Computed values

compound  symmetry  theory  remark  result
ordered Sn₀.₅Si₀.₅O₂  P2/c, no. 13  r2SCAN+rVV10  doubtful  directional harmonic mean hole mass ⟨1/m_h*⟩⁻¹ 1.978 mₑ
Ir₂RhCu  I-4m2, no. 119  r²SCAN  -  basal-plane ρλ 5.511 10⁻¹⁶ Ω m²; ρ_0λ along c 13.20 10⁻¹⁶ Ω m²